Calculated properties

When Cs2IBr in Fm-3m (-0.8% biaxial strain in the (001) plane) is calculated with GGA-PBE, the energy relative to the unstrained cell is 0.510 meV/atom and the mean in-plane stress, positive in tension is -0.216 GPa.
We ran LAK on LiCo₃C in Pm-3m (remark: doubtful) and found that its volume is 11.4 Å³/atom.
We ran HSE03 on TiVO₄ in I-4m2 (F₂₂₂ before optimization) and found that its net magnetic moment is 0.17 μB/atom.
When ScInGa₂O₆ in R3 (+1.5% (0001) biaxial strain) is calculated with PBE0, the calculated smallest direct gap is 5.062 eV.
When a sheet of Sb4Se3Te3 (+1.5% biaxial strain in its plane) is calculated with rSCAN, the ionization energy is 5.40 eV.
When CoNiCu₂ in P4mm is calculated with SCAN, the density of states within about 0.2 eV of the Fermi level is 0.687 states/eV per atom, the spin polarisation near the Fermi level is -54.27 % and the largest spin moment on one atom is 1.901 μB.
When Li₂TiMoO₆ in R3 (+3% (11-20) biaxial strain) is calculated with PET-OMAD-S+D3(BJ) (machine-learned potential), the energy relative to the unstrained cell is 12.61 meV/atom and the mean in-plane stress, positive in tension is 6.540 GPa.
When PbZnSSe in P3m1 is calculated with PBE+U, the mean electron effective mass is 0.47 m_e.
When hexagonal boron nitride is calculated with GFN1-xTB (tight binding), the mean electron effective mass is 0.71 m_e.
When SnSi3O8 in R3m (at 5 GPa) is calculated with LDA, the volume is 18.5 Å³/atom.
We ran r²SCAN on TiNb₂Mo₅ in Cm (-1.6% (001) biaxial strain) and found that its longest distance from Nb to its first shell of neighbours is 3.291 Å and its strain normal to the (001) plane is 1.601 %.
When Hf₃Nb₃CN₅ in P2/m is calculated with GGA-PBEsol, the formation energy is -1.48 eV/atom.